Computed values

When Zn5PbS4Te2 (R3) is calculated with SevenNet-l3i5 (machine-learned potential), the enthalpy of formation is -0.61 eV atom⁻¹.
When HfCaN2 (Imma) (C2/m ordered phase) is calculated with DFT (PBEsol), the enthalpy of formation is -1.61 eV atom⁻¹.
When Pb5S2SeTe2 (I4mm) is calculated with PET-MAD-S 1.6 (machine-learned potential), the enthalpy of formation is -0.57 eV atom⁻¹.
We ran DFT-LDA on Al2Ir (I41/amd) (remark: doubtful: it includes the strain energy of another functional's geometry) and found that its enthalpy of formation is -0.60 eV atom⁻¹.
We ran MACE-MPA-0 (machine-learned potential) on HfCaO3 (R-3) and found that its enthalpy of formation is -3.54 eV atom⁻¹. Experimentally, HfCaO3 (Pnma) has a formation enthalpy of -433 kcal/mol (298 K).
We ran HSE06 hybrid DFT on Y6O3N2 (C2/m) and found that its enthalpy of formation is -2.28 eV atom⁻¹.
We ran PET-OMat-S+D3(BJ) (machine-learned potential) on InSc5N6 (P4/mmm) and found that its enthalpy of formation is -1.74 eV atom⁻¹.
We ran r2SCAN meta-GGA on SnCdCu2Se4 (Pmm2) and found that its enthalpy of formation is -0.42 eV atom⁻¹.
When PbRu2Y3 (P4/mmm) is calculated with PET-OMat-S (machine-learned potential), the enthalpy of formation is -0.40 eV atom⁻¹.
We ran HSE06 hybrid DFT on AgIn6Sn (P4/mmm) and found that its enthalpy of formation is 0.04 eV atom⁻¹.
When ZnAg2Sm (C2/c) is calculated with PET-OMat-S (machine-learned potential), the enthalpy of formation is -0.29 eV atom⁻¹.
When Bi3AgPt4Sr2 (P-4m2) is calculated with r2SCAN meta-GGA, the enthalpy of formation is -0.56 eV atom⁻¹.
We ran DFT (PBEsol) on IrCo2MoSi5 (Cm) and found that its enthalpy of formation is -0.50 eV atom⁻¹.
When In6BAs7 (R3m) is calculated with PET-MAD-S 1.6 (machine-learned potential), the enthalpy of formation is -0.18 eV atom⁻¹.
We ran MACE-MPA-0 (machine-learned potential) on HfZr2CrN4 (C2) and found that its enthalpy of formation is -1.41 eV atom⁻¹.
We ran DFT (PBEsol) on PbFe (P6/mmm) and found that its enthalpy of formation is 0.33 eV atom⁻¹.
We ran PET-OMat-S (machine-learned potential) on TaCo2Si2 (I4/mmm) and found that its enthalpy of formation is -0.49 eV atom⁻¹.
When Pd3Al (Fm-3m) is calculated with r2SCAN meta-GGA, the enthalpy of formation is -0.59 eV atom⁻¹.
When Li2Pt3Ti (Cmmm) is calculated with rev-vdW-DF2 (remark: doubtful: it includes the strain energy of another functional's geometry), the enthalpy of formation is -0.77 eV atom⁻¹.
When Cu2Ag6In (Immm) is calculated with DFT (PBEsol), the enthalpy of formation is 0.04 eV atom⁻¹.
When NaKPH (P3m1) is calculated with PET-OMat-S (machine-learned potential), the enthalpy of formation is -0.34 eV atom⁻¹.
When RhSi (C2/m) is calculated with DFT-LDA (remark: doubtful: it includes the strain energy of another functional's geometry), the enthalpy of formation is -0.81 eV atom⁻¹. When RhSi (P213) is measured, the formation enthalpy is -122.17 kJ/mol, or -0.63312 eV/atom.
When Ge3Si4C5 (P3m1) is calculated with PET-OMat-S (machine-learned potential), the enthalpy of formation is 0.62 eV atom⁻¹.
When Al3Co2Ta (P4/mmm) is calculated with HSE06 hybrid DFT (remark: doubtful: it includes the strain energy of another functional's geometry), the enthalpy of formation is -0.41 eV atom⁻¹.
When TiSrP2O8 (P-3m1) is calculated with BEEF-vdW, the enthalpy of formation is -2.74 eV atom⁻¹.
When Ta2LaKO6 (Fm-3m) is calculated with SCAN, the enthalpy of formation is -3.05 eV atom⁻¹.
When GaW4GeC2 (P-6m2) is calculated with r2SCAN meta-GGA, the enthalpy of formation is 0.14 eV atom⁻¹.
We ran MACE-MPA-0 (machine-learned potential) on Co4Zr3Ti (Pmmm) and found that its enthalpy of formation is -0.29 eV atom⁻¹.
We ran HSE06 hybrid DFT on Cr2Nb2WN5 (Imm2) (remark: doubtful: it includes the strain energy of another functional's geometry) and found that its enthalpy of formation is -0.67 eV atom⁻¹.
When IrPtNi2Si5 (Imm2) is calculated with r2SCAN meta-GGA, the enthalpy of formation is -0.40 eV atom⁻¹.
We ran MS1 on Mo5W2Ta (P4/mmm) and found that its enthalpy of formation is -0.08 eV atom⁻¹.
When Nb3Co4Al (P4/mmm) is calculated with SCAN (remark: doubtful: it includes the strain energy of another functional's geometry), the enthalpy of formation is -0.20 eV atom⁻¹.